DFT results

formula	symmetry	system	theory	result	experiment
MgGaAl	Imma	-	DFT-PBEsol	density of states N(E) averaged over approximately E<sub>F</sub> ± 0.2 eV 0.376 states/eV per atom; direction-averaged Drude plasma frequency 8.604 eV; bulk resistivity × MFP, directional mean 8.199 10⁻¹⁶ Ω m²	-
ordered Nb<sub>0.5</sub>Ta<sub>0.5</sub>SiC<sub>2</sub>	#156	-1.6% uniaxial strain along [11-20]	r2SCAN+SOC	density of states N(E) averaged over approximately E<sub>F</sub> ± 0.2 eV 0.355 states/eV per atom; E<sub>strain</sub> 3.497 meV atom⁻¹; uniaxial stress σ (positive in tension) -5.719 GPa	-
Ti<sub>3</sub>Mo<sub>3</sub>Ge<sub>2</sub>Si	#189	+2% uniaxial strain along [0001]	DFT-r2SCAN	density of states N(E) averaged over approximately E<sub>F</sub> ± 0.2 eV 0.835 states/eV per atom; E<sub>strain</sub> 4.092 meV atom⁻¹; uniaxial stress σ (positive in tension) 3.975 GPa	-
TiAg<sub>2</sub>In	#99	-	DFT-r2SCAN	density of states N(E) averaged over approximately E<sub>F</sub> ± 0.2 eV 0.656 states/eV per atom; average v<sub>F</sub> 3.846 10⁵ m/s; direction-averaged Drude plasma frequency 4.354 eV; Drude plasma frequency for light polarized in the basal plane 4.319 eV; Drude ħω_p (c-axis component) 4.423 eV; bulk resistivity × MFP, directional mean 12.79 10⁻¹⁶ Ω m²	-
LuRh<sub>2</sub>PtB	#123	-	DFT-PBEsol	density of states N(E) averaged over approximately E<sub>F</sub> ± 0.2 eV 0.055 states/eV per atom; Voigt–Reuss–Hill shear modulus 90.65 GPa; Hill-averaged Young's modulus 237.9 GPa; elastic constant C<sub>11</sub> 363.7 GPa; elastic constant C<sub>12</sub> 139.8 GPa; elastic constant C<sub>13</sub> 122.0 GPa	-
Ti<sub>4</sub>InGeN<sub>2</sub>	#187	-	HISS	density of states N(E) averaged over approximately E<sub>F</sub> ± 0.2 eV 0.378 states/eV per atom	-
LuCoC<sub>2</sub>	#38	+2.25% shear strain between [001] and [010]	DFT-HSE06	density of states N(E) averaged over approximately E<sub>F</sub> ± 0.2 eV 0.173 states/eV per atom; E<sub>strain</sub> 2.743 meV atom⁻¹; shear stress component 3.456 GPa	-
BaInCu<sub>2</sub>	#160	-	WC	density of states N(E) averaged over approximately E<sub>F</sub> ± 0.2 eV 0.581 states/eV per atom; average v<sub>F</sub> 4.691 10⁵ m/s	-
TiMnRhPb	#216	-	optB88-vdW	density of states N(E) averaged over approximately E<sub>F</sub> ± 0.2 eV 0.405 states/eV per atom; average v<sub>F</sub> 1.485 10⁵ m/s; Voigt–Reuss–Hill shear modulus 66.01 GPa; Hill-averaged Young's modulus 175.3 GPa; elastic constant C<sub>11</sub> 246.3 GPa; elastic constant C<sub>12</sub> 131.0 GPa	-
Cu2Sb-type MnAlGe	-	-2% biaxial strain in the (110) plane	rev-vdW-DF2	density of states N(E) averaged over approximately E<sub>F</sub> ± 0.2 eV 0.613 states/eV per atom; spin polarization near E<sub>F</sub> -60.13 %; largest atomic spin magnetic moment 1.685 μB; E<sub>strain</sub> 10.88 meV atom⁻¹; average in-plane normal stress (+ tensile, − compressive) -5.663 GPa	unstrained MnAlGe (Cu2Sb type, P4/nmm): ordered moment 1.7 μB (for Mn, M(I) site)
TaNi<sub>5</sub>	#65	-0.75% biaxial strain in the (001) plane	HISS	density of states N(E) averaged over approximately E<sub>F</sub> ± 0.2 eV 0.373 states/eV per atom; E<sub>strain</sub> 1.340 meV atom⁻¹; average in-plane normal stress (+ tensile, − compressive) -2.506 GPa	-
Ta3WMo2	P4/mmm	-	vdW-DF3-opt1	density of states N(E) averaged over approximately E<sub>F</sub> ± 0.2 eV 0.647 states/eV per atom	-
ScHfZr2N	P4/mmm	-	DFT-PBEsol	density of states N(E) averaged over approximately E<sub>F</sub> ± 0.2 eV 0.928 states/eV per atom; Voigt–Reuss–Hill shear modulus 74.89 GPa; Hill-averaged Young's modulus 189.8 GPa; elastic constant C<sub>11</sub> 214.6 GPa; elastic constant C<sub>12</sub> 90.82 GPa; elastic constant C<sub>13</sub> 93.49 GPa	-
ScPt<sub>2</sub>Cu	#139	-	vdW-DF3-opt2	density of states N(E) averaged over approximately E<sub>F</sub> ± 0.2 eV 0.342 states/eV per atom; average v<sub>F</sub> 6.235 10⁵ m/s	-
Hf<sub>2</sub>AlSi<sub>2</sub>	#71	+1.6% biaxial strain in the (010) plane, other dimensions held	r2SCAN+SOC	density of states N(E) averaged over approximately E<sub>F</sub> ± 0.2 eV 0.398 states/eV per atom; E<sub>strain</sub> 9.417 meV atom⁻¹; average in-plane normal stress (+ tensile, − compressive) 5.455 GPa	-
3R-NbS2	R3m	-	LDA (VWN)	density of states N(E) averaged over approximately E<sub>F</sub> ± 0.2 eV 0.942 states/eV per atom; average v<sub>F</sub> 2.285 10⁵ m/s	-
CaZnSn	P63/mmc	-	DFT-r2SCAN	density of states N(E) averaged over approximately E<sub>F</sub> ± 0.2 eV 0.170 states/eV per atom; direction-averaged Drude plasma frequency 1.506 eV; Drude plasma frequency for light polarized in the basal plane 1.786 eV; Drude ħω_p (c-axis component) 0.647 eV; bulk resistivity × MFP, directional mean 131.1 10⁻¹⁶ Ω m²; resistivity–mean free path product in the basal plane 96.32 10⁻¹⁶ Ω m²	-
Mg3Pt2Au	P4/mmm	-	SCAN	density of states N(E) averaged over approximately E<sub>F</sub> ± 0.2 eV 0.221 states/eV per atom	-
HfV<sub>2</sub>N	#129	on the lattice of HfTa2N	AM05	density of states N(E) averaged over approximately E<sub>F</sub> ± 0.2 eV 1.005 states/eV per atom; spin polarization near E<sub>F</sub> 14.98 %; largest atomic spin magnetic moment 0.803 μB	-
Hf4AsC2S	P-6m2	on the lattice of Hf4AuC2S	DFT-HSE06	density of states N(E) averaged over approximately E<sub>F</sub> ± 0.2 eV 0.222 states/eV per atom	-
Ta<sub>4</sub>Al	#87	-	HISS	density of states N(E) averaged over approximately E<sub>F</sub> ± 0.2 eV 0.349 states/eV per atom	-
V2CuCS2	P3m1	-	DFT (LDA)	density of states N(E) averaged over approximately E<sub>F</sub> ± 0.2 eV 0.469 states/eV per atom	-
Nb3P2	P4/mbm	-	optB88-vdW	density of states N(E) averaged over approximately E<sub>F</sub> ± 0.2 eV 0.646 states/eV per atom	-
Ta3W	Immm	-	WC	density of states N(E) averaged over approximately E<sub>F</sub> ± 0.2 eV 0.947 states/eV per atom; average v<sub>F</sub> 4.977 10⁵ m/s	-